Computed values

crystal & case & theory & remark & result \\
\hline
gaseous ZrCl2I & name: dichloroiodozirconium & B2GP-PLYP-D3(BJ)//ωB97X-D3(BJ) & - & IE_v 7.77 eV \\
gaseous HBr & name: hydrogen bromide & B2GP-PLYP-D3(BJ)//ωB97X-D3(BJ) & - & IE_v 11.49 eV \\
gaseous IrF3(OH) & name: trifluoro(hydroxo)iridium & r2SCAN-D4//ωB97X-D3(BJ) & not checked against measurements; includes a large, rough spin-orbit shift & IE_v 11.01 eV \\
gaseous Ni(NMe2)2 & name: bis(dimethylamido)nickel & r2SCAN-D4//ωB97X-D3(BJ) & not checked against measurements; a ground state's spin is unsure & IE_v 6.56 eV; ionization energy (adiabatic) 6.53 eV; vertical electron affinity 1.12 eV; adiabatic electron affinity E$_{ea}$ 1.20 eV \\